Simulation summary

formula; symmetry; theory; modulus of elasticity in shear [GPa]; E-modulus [GPa]; Poisson's ratio ν; crystallographic density Dx [g/cm³]; inverse volume compressibility [GPa]; universal anisotropy index A^U; measured
tetragonal Ni2ZnSi; P4/mmm, no. 123; DFT-r2SCAN; 69.8; 185; 0.33; 7.77; 179; 1.2; -
orthorhombic Hf4AuAl3; Pmm2, no. 25; DFT-r2SCAN; 71.5; 182; 0.27; 10.8; 130; 0.51; -
LaMoO4Br; Pc; DFT-r2SCAN; 30.5; 79.9; 0.31; 5.37; 69.1; 1.1; -
cubic Ba2BiGaO6; Fm-3m, no. 225; DFT-r2SCAN; 80.9; 203; 0.25; 7.75; 137; 0.32; -
monoclinic La8IrPd2; C2/m, no. 12; DFT-r2SCAN; 15.7; 40.2; 0.28; 6.96; 29.5; 0.48; -
tetragonal HfCr2Pt9; P4/mmm, no. 123; DFT-r2SCAN; 93.8; 249; 0.33; 18.5; 239; 0.20; -
tetragonal CaIr4P3; P4/mmm, no. 123; DFT-r2SCAN; 97.7; 248; 0.27; 12.3; 171; 0.88; -
tetragonal La2RhPt3Al4; P-4m2, no. 115; DFT-r2SCAN; 34.3; 94.4; 0.38; 9.27; 127; 0.38; -
monoclinic HgZnTe2; Cm, no. 8; r2SCAN+rVV10; 18.3; 48.7; 0.33; 6.94; 47.4; 0.91; -
Ca6MgGa5; Cmmm; DFT-r2SCAN; 22.6; 56.8; 0.26; 3.38; 38.6; 2.3; -
NbVGaC; P-3m1; DFT-r2SCAN; 107; 269; 0.25; 7.10; 180; 0.72; -
tetragonal YPd8Cu4; I4/mmm, no. 139; DFT-r2SCAN; 53.2; 144; 0.35; 10.3; 162; 0.11; -
Na4Fe2O5; P21/c; r2SCAN+U; 32.0; 82.3; 0.29; 3.20; 64.5; 0.44; -
tetragonal Ti2Pt2Zn; P4/mbm, no. 127; DFT-r2SCAN; 51.9; 141; 0.36; 11.3; 172; 0.95; -
La3IrPd2Sn3; P-62m; DFT-r2SCAN; 44.4; 115; 0.30; 9.16; 95.0; 0.06; -
orthorhombic indium tantalate; Pnc2, no. 30; DFT-r2SCAN; 72.1; 191; 0.32; 8.23; 181; 0.29; InTaO4 (wolframite, P2/c): bulk modulus 179 GPa